First-principles data

ωB97M-V/SMD//B3LYP-D4 with no outer waters predicts that the monocation [Bi(H2PO4)(OH)(H2O)4]⁺ in water solution (pentagonal pyramidal, singlet, ligand bound by 1 phosphoryl O, protonated at phosphoryl O ×2; ligand, in any protonation state: phosphate) has a HOMO energy of -10.790 eV, a LUMO energy (may be a diffuse state) of 0.573 eV, a continuum solvation energy of -486.0 kJ/mol and a dipole moment (about the center of mass) of 21.93 D.

r2SCAN on HSE06 geometries gives a vacancy of Si next to interstitial H in Si2N2O (space group Cmc21) (charge -2, spin 1/2, about C1 symmetry, nucleus: N with 3 Si at 1.72 to 1.75 Å, 2.65 Å from the atom with the most spin) a quadrupole coupling eQVzz/h of ¹⁴N of -1.75 MHz and a net spin on the atom (in its Voronoi cell) of 0.087 electrons.

rev-vdW-DF2 gives CH3OH* → CH2OH* + H* on Mo(110) precovered with 10.7 F/nm² (1.12 nm² of surface per periodic cell) (remark: this method missed its lab check on clean surfaces' barriers; the layer rearranges into a higher form than its reference, and a lower one may exist; the layer has a lower arrangement that the search missed; the barrier may be too high, as the path starts above the reactants' lowest state; counts from the reactant's rearranged layer; the top may be too high, as its layer is in a higher form than the reactant's) a reverse activation barrier from the separately adsorbed products of 1.16 eV.

ωB97M-V//ωB97X-D3(BJ) predicts that gaseous NbBr5 (name: niobium pentabromide) has a Br 4p share of the orbital emptied by vertical ionization of 99 % and a root-mean-square radius of the orbital emptied by vertical ionization of 2.3 Å.

ωB97M-V/SMD//B3LYP-D4 with no outer waters predicts that the aqueous complexation reaction [Hf(OH)6]²⁻ + C6H8O7 = [Hf(C6H5O7)(OH)3]²⁻ + 3 H2O (ligand, in any protonation state: citrate) (remark: not checked against measurements, and ωB97M-V/SMD's mean absolute error on binding constants is 8.1 log units) has a log10 of the equilibrium constant at 25 °C of 28.9 and a standard Gibbs energy of reaction at 25 °C of -164.9 kJ/mol.

B2GP-PLYP-D3(BJ)//ωB97X-D3(BJ) predicts that the gas-phase dissociation InH2(SiMe3) → InH2 + SiMe3 (remark: not checked against measurements) has a bond dissociation energy at 0 K of 2.71 eV.

r2SCAN predicts that monoclinic (P21/c) Hf0.5Zr0.5O2 with La on 6.25% of the cation sites, Ga on 6.25% of the cation sites and compensating vacancies on 3.12% of the O sites (stress-free, one quasi-random Hf14Zr14La2Ga2O62 cell) (remark: not checked against measurements) has a shortest edge of the pseudocubic cell of 5.150 Å, a middle edge of the pseudocubic cell of 5.206 Å and a longest edge of the pseudocubic cell of 5.319 Å.

ωB97X-D3(BJ) predicts that gaseous HfH(iPr)3 (name: hydridotriisopropylhafnium) has a Hirshfeld charge on the Hf atom of 0.63 e, a Hirshfeld charge on the lone H on the central Hf of -0.21 e, a least positive Hirshfeld charge on one isopropyl ligand of -0.15 e and a most positive Hirshfeld charge on one isopropyl ligand of -0.13 e.

PBEsol on r2SCAN geometries gives the γ-line for a rigid shift of 1/6[11-2] on the (111) plane of Ge (space group Fd-3m) (glide-set slip next to an existing ISF, twinning path) (remark: not checked against measurements) a unstable stacking fault energy (relaxed only along the normal, relative to the perfect crystal) of 1509 mJ/m² and a fault energy after the whole slip (relaxed only along the normal, relative to the perfect crystal) of 63.7 mJ/m².

optB88-vdW//rev-vdW-DF2 gives the reaction 3/4 WSi2(s) + WOCl4(g) → 1/2 SiO2(s) + 7/4 W(s) + SiCl4(g) (remark: this method missed its lab check, putting depositions too far uphill) an electronic reaction energy of -3.00 eV, a reaction free energy with each gas at 1 bar (200 °C) of -2.83 eV, a reaction free energy with each gas at 1 bar (300 °C) of -2.79 eV and a reaction free energy with each gas at 1 bar (400 °C) of -2.76 eV.

LAK on r2SCAN geometries gives an O atom (bonded to 1 In, 1 Ga and 1 Zn; 3.62 Å from the defect) at an O vacancy holding one H (charge +1; as H on metal; the missing O was bonded to 1 In and 2 Zn; nearest metals Zn at 1.8 Å, In at 2.2 Å, Zn at 2.9 Å, Ga at 3.1 Å and Ga at 3.2 Å) in low-density a-InGaZnO4 (ρ = 5.24 g/cm³) (remark: such values missed their lab check; a learned potential made the glass) a quadrupole coupling C_Q of ¹⁷O of 3.90 MHz.

PBE0-D3(BJ) gives gaseous TaCl4(NHEt) a dipole moment of 3.34 D, a HOMO energy of -8.21 eV, a computed HOMO-LUMO gap of 4.99 eV, a zero-point energy of 231.4 kJ/mol, a standard entropy at 298 K of 474 J/(mol K) and a harmonic wavenumber of the strongest infrared band of 361 cm-1.

r2SCAN+rVV10 gives the reaction O-H* + MoOCl4 → O-MoOCl3* + HCl on OH-functionalized 4H-SiC(0001) with one group on each top-layer Si atom (cell footprint 0.98 nm²) (remark: on the hexagonally stacked one of this polytype's two terraces) a Bader charge of the reacting Mo atom at the transition state of 2.51 e and a Bader charge of the reacting Cl atom at the transition state of -0.44 e.

HSE06//r2SCAN+rVV10 predicts that a single Rh adatom on bare AlN(10-10) (remark: the same calculation in r2SCAN+rVV10 missed its lab check on barriers) has a hopping diffusion barrier in the easiest direction of 0.269 eV and a hopping diffusion barrier in the second easiest direction of 1.067 eV.

PBEsol gives scandium-doped HfO2 in the polar Pca2_1 phase, Sc on 6.25% of cation sites with compensating V_O on 1.56% of O sites ((001) film, ε_xx = ε_yy = -1%, single SQS cell (Hf30Sc2O63)) (remark: not checked against measurements) a mean static permittivity (at fixed strain) of 21.3, a static permittivity normal to the film (at fixed strain) of 22.2, a mean optical permittivity of 5.10, a static permittivity along the long axis a (at fixed strain) of 19.0, a static permittivity along b (at fixed strain) of 22.7 and a static permittivity along the polar axis c (at fixed strain) of 22.2.

HSE06 on r2SCAN+rVV10 geometries predicts that the tetragonal polymorph of HfO2 (P42/nmc) with 6.25% of its cation sites taken by In and 6.25% by Nb (stress-free, Hf28In2Nb2O64 SQS supercell, one configuration) (remark: the same calculation in r2SCAN+rVV10 missed its lab check; the tetragonal cell is distorted, and is tetragonal only on average) has an energy relative to the polar Pca21 phase of 55.5 meV per formula unit.

transition-state theory on ωB97M-V//r2SCAN+rVV10 predicts that the reaction O-H* + HfCp(NMe2)3 → O-Hf(C5H5)(NMe2)2* + HNMe2 (HfCp(NMe2)3 = (cyclopentadienyl)tris(dimethylamido)hafnium) at a full inhibitor layer of benzotriazole (bound by benzotriazole + OH* → C6H4N3* + H2O; 2.1 per nm²) on amorphous SiO2 with 4.1 OH per nm² (1.45 nm² cell, gas at 10 Pa) (remark: not checked against measurements; from a constrained structure, not a true saddle; one patch of a glass that a learned potential made; the slab has a lower form; the top may be a constrained point on the way into the layer; with estimated vibrations) has a Arrhenius activation energy of the reaction from the adsorbed state (250 °C) of 0.35 eV, a log10 of the rate constant of the reaction from the adsorbed state in s⁻¹ (250 °C) of 8.6, a log10 of the reverse rate constant in s⁻¹ (250 °C) of 3.0 and a log10 of the reaction probability per collision (250 °C) of -0.9.

HSE06 predicts that an O atom (bonded to 1 H at 0.97 Å, 2 Hf at 2.21 to 2.26 Å and 1 Zr at 2.39 Å; bonded to the added H; 3.2 Å into the orthorhombic Hf0.5Zr0.5O2 from the interface) at interstitial H (charge +1; 4.0 Å into the orthorhombic Hf0.5Zr0.5O2 from the interface) in a stack of orthorhombic Hf0.5Zr0.5O2(100) slab supported on non-crystalline SiO2 (remark: one small model of the interface; the alloy is an ordered stand-in) has an intrinsic-atomic-orbital (IAO) charge of O (ground state) of -0.74 e.

LDA predicts that the AbA BcB AbA BcB AbA BcB polytype of 6-layer WS2 (stacking listed bottom to top, anions in uppercase) (remark: not checked against measurements) has a mean electrostatic potential at layer 2's atoms minus layer 1's (from the bottom) of -66.0 mV, a mean electrostatic potential at layer 3's atoms minus layer 2's (from the bottom) of 76.7 mV, a mean electrostatic potential at layer 4's atoms minus layer 3's (from the bottom) of -76.7 mV, a mean electrostatic potential at layer 5's atoms minus layer 4's (from the bottom) of 77.1 mV and a mean electrostatic potential at layer 6's atoms minus layer 5's (from the bottom) of -90.7 mV.

r2SCAN+rVV10 predicts that a free-standing (01-12) film of 8 cation layers cut from α (corundum, R-3c) Al2O3 (indexed on a 4.8 × 4.8 × 13.0 Å cell, with 1 × (O replaced by NH) on each face per 24 Å² cell) (remark: not checked against measurements; sensitive to the arrangement of H; the k-mesh can miss a band edge) has an electron affinity (from the bulk band edge, mean of both faces) of -0.24 eV.

LC-ωPBE-D3(BJ)/SMD//B3LYP-D4 with no outer waters and a literature proton hydration energy predicts that the aqueous half-reaction [RuF2(OH)3(H2O)]⁻ + e⁻ ⇌ [RuF2(OH)3(H2O)]²⁻ (remark: the same calculation in ωB97M-V/SMD missed its lab check; the method's mean absolute error on like measurements is 0.44 V) has a standard reduction potential vs SHE of -0.40 V.

RPBE on rescaled r2SCAN geometries predicts that a freestanding 1.26-nm-diameter nanowire oriented along the [110] direction of WSi2 (space group I4/mmm) (modeled as a periodic W14Si28 cell of 42 atoms) (remark: this method missed its lab check on elements' work functions) has a work function of 4.31 eV.

RPBE ΔSCF on r2SCAN+rVV10 geometries gives an O atom (in OH; bonded to H, and to 2 Ir of the surface; donating an H bond to O) of reacted H2O2 (split into 2 × OH (on Ir)) on Ir(111)-(2×2) with 0.25 ML of O in fcc sites (adsorbed at an areal density of 0.98/nm²) (remark: other products may be lower) a core-level O 1s binding energy (from the Fermi level, calibrated to one measured line) of 530.22 eV.

r2SCAN+rVV10 gives a full inhibitor layer of 3-hexyne (bound by hexyne → C6H9* + ½ H2) on clean Pt(111) surface (1.67 nm² surface unit cell, packing density 3.0 molecules/nm²) a diameter of the widest opening once the most weakly held molecule is removed of 3.7 Å, a fraction of the surface covered by the molecules' van der Waals spheres of 0.93, a diameter of the widest opening of 1.5 Å and a mean height of the molecules' top atoms above the surface of 4.7 Å.